First-principles data

Mn2Pd3Sn [C2/m] by r²SCAN → density 9.56 g/cm³, energy above competing phases 25 meV/atom, cohesive energy 4.18 eV/atom, states at Fermi level 0.31 per eV per atom
La12HfNi23Rh36 [P-6m2] by r²SCAN → density 9.85 g/cm³, energy above competing phases 36 meV/atom, cohesive energy 5.33 eV/atom, states at Fermi level 0.91 per eV per atom
HgCd3Se4 [P-43m] by r2SCAN+rVV10 → density 6.20 g/cm³, energy above competing phases 9 meV/atom, cohesive energy 2.53 eV/atom
Ag16Cu8AuO4(PO4)7 [P1] by r²SCAN → density 6.29 g/cm³, energy above competing phases 117 meV/atom, cohesive energy 4.15 eV/atom
Cr36Al18C18O [P-6m2], no spin by r²SCAN → density 5.44 g/cm³, cohesive energy 4.63 eV/atom, states at Fermi level 0.659 per eV per atom
Nb5Te4 [I4/m] by r²SCAN → density 8.11 g/cm³, energy above competing phases 17 meV/atom, cohesive energy 5.03 eV/atom, states at Fermi level 0.57 per eV per atom
HgSnF6 [R-3] by r2SCAN+rVV10 → density 6.20 g/cm³, energy above competing phases -23 meV/atom, cohesive energy 3.52 eV/atom
Lu5Si3N [P63/mcm] by r²SCAN → density 9.20 g/cm³, energy above competing phases 24 meV/atom, cohesive energy 5.55 eV/atom, states at Fermi level 0.11 per eV per atom
Ag2CdGeTeS3 [Cm] by r2SCAN+rVV10 → density 5.31 g/cm³, energy above competing phases 41 meV/atom, cohesive energy 3.27 eV/atom
Sc2Ni5B4 [C2/m] by r²SCAN → density 5.94 g/cm³, cohesive energy 5.58 eV/atom, states at Fermi level 0.446 per eV per atom
CsUO3F [P21/m] by r²SCAN → density 6.34 g/cm³, energy above competing phases 26 meV/atom, cohesive energy 5.77 eV/atom
Zr2Zn [I4/mmm] by r2SCAN+rVV10 → density 6.79 g/cm³, energy above competing phases 22 meV/atom, cohesive energy 4.74 eV/atom, states at Fermi level 0.95 per eV per atom
kesterite Ag2ZnSiSe4 by r2SCAN+rVV10 → density 5.47 g/cm³, energy above competing phases 11 meV/atom, cohesive energy 3.40 eV/atom
TaVCo [Amm2] by r²SCAN → density 11.68 g/cm³, energy above competing phases 29 meV/atom, cohesive energy 5.95 eV/atom, states at Fermi level 0.87 per eV per atom
Bi4As2Se3 [P-3m1] by vdW-DF3-opt2 → density 8.06 g/cm³, energy above competing phases 25 meV/atom
ordered Ga0.25Al0.75P [P-43m] by r²SCAN → density 2.79 g/cm³, energy above competing phases 3 meV/atom, cohesive energy 4.09 eV/atom
Ag7SeS3 [Cm] by r²SCAN → density 6.79 g/cm³, energy above competing phases 41 meV/atom, cohesive energy 2.94 eV/atom, states at Fermi level 0.35 per eV per atom
spinel AgIn5S8 by r²SCAN → density 4.84 g/cm³, energy above competing phases -13 meV/atom, cohesive energy 3.46 eV/atom [experiment: Ag0.5In2.5S4 (alloy, spinel, Fd-3m): density = 4.92 g/cm³ (X-ray density)]
pyrochlore La2Hf2O7 [Fd-3m] by r2SCAN+rVV10 → density 8.00 g/cm³, energy above competing phases -72 meV/atom, cohesive energy 7.70 eV/atom [experiment: density = 7.84 g/cm³ (pyrochlore)]
Y3Pt2 [R-3] by r2SCAN+rVV10 → density 9.07 g/cm³, energy above competing phases 10 meV/atom, cohesive energy 6.14 eV/atom, states at Fermi level 1.00 per eV per atom
La7YTi8Sb8O48 [P312] by r2SCANh → density 5.50 g/cm³, energy above competing phases 12 meV/atom
Ta6C5 [C2/m] by r²SCAN → density 14.45 g/cm³, energy above competing phases -11 meV/atom, cohesive energy 8.52 eV/atom, states at Fermi level 0.30 per eV per atom
CaZnOS [P63mc] by r²SCAN → density 3.69 g/cm³, energy above competing phases 5 meV/atom, cohesive energy 4.43 eV/atom [experiment: density = 3.66 g/cm³ (hexagonal, calculated from lattice parameters)]
half-Heusler LiMgSb by r²SCAN → density 3.48 g/cm³, energy above competing phases -85 meV/atom, cohesive energy 2.65 eV/atom